formula  space group  theory  volume [Å³ per atom]
LaRuGa3  Pm-3m  DFT (r2SCAN)  21.2